First-principles data

Calculations on PdFe$_{3}$P (space group #221) with HSE12 yield a min. optical phonon freq. at Γ (imag. as negative) of -31.51 1/cm.
With r2SCAN, we obtain for chalcopyrite ZnSiP2 (space group I-42d) (-1% uniaxial strain along [110]) a static ε$_{r}$ of 11. Experiment gives unstrained ZnSiP2 (I-42d) a static permittivity of 11.2.
Calculations on CsLi2BiBr6 (space group R-3) (-1% biaxial strain in the (10-10) plane) with HSE03 yield a calculated bandgap energy of 4.0 eV.
Calculations on layered hexagonal MoMgN$_{2}$ (+1.6% biaxial strain parallel to (11$\bar{2}$0)) with PET-OMat-S (machine-learned potential) yield an energy relative to the unstrained structure of 7.704 meV/atom and a ⟨σ$_{∥}$⟩ (tension positive) of 7.772 GPa.
With LDA, we obtain for HgGeS (space group #156) (remark: doubtful: it relaxed to a cell whose proportions differ from the given one's by over 8%; without LO-TO splitting) a highest phonon wavenumber at q = 0 (without LO–TO splitting) of 356 1/cm.
Calculations on Ta5Mo3 (space group Pmm2) with PET-OMat-S (machine-learned potential) yield an E$_{f}$ of -0.1 eV per atom.
Calculations on BeRb$_{4}$P$_{2}$ (space group #166) with r2SCAN yield a V/N of 36 Å^3/atom.
With EAM (force field), we obtain for WTa$_{7}$ (space group #65) a VRH shear modulus G of 74.62 GPa, an E$_{Hill}$ of 199.5 GPa, an isotropic Poisson ratio (VRH) of 0.337, an aggregate compressional wave velocity V$_{P}$ of 4.219 km s⁻¹, a transverse wave speed c$_{T}$ in a polycrystalline solid of 2.093 km s⁻¹ and an elastic-constant Debye temperature T$_{D}$ of 268.5 K.
Calculations on ordered HfS$_{0.5}$Se$_{1.5}$ (space group #2) with r2SCAN+rVV10 yield a V/N of 25 Å^3/atom.
Calculations on BaSrAu4O4 (space group I-4m2) with SCAN+rVV10 yield an effective mass of electrons of 0.15 m_e.
With rVV10, we obtain for ordered MoSe$_{0.5}$Te$_{1.5}$ (space group #6) a V/N of 26 Å^3/atom.
Calculations on GeSi$_{5}$ (space group #44) (+1% [001] uniaxial strain) with PBEsol yield a V/N of 21 Å^3/atom.